crystal & space group & functional & remark & highest optical phonon frequency at Γ [cm^-1] \\
\hline
MgIrO4 & P21/c & MACE-MPA-0 (machine-learned potential) & without LO-TO splitting & 649 \\
InGa2Sb3 & C2221 & MACE-MPA-0 (machine-learned potential) & without LO-TO splitting & 132 \\
YRuSi & P4/nmm & DFT-PBEsol & without LO-TO splitting & 357 \\
YScSe2 & R3m & DFT-PBEsol & without LO-TO splitting & 252 \\